According to Boltzmann equation in r²SCAN+rVV10, Sc2SiS (No. 141) (temperature: 300, grain: 20) has an average phonon broadening relative to mode frequency at 300 K from the BTE with the r2SCAN functional of 0.49 % and a proportion of κ_L due to wave-like phonon tunnelling at 300 K (Boltzmann equation, r2SCAN) of 1.31 %.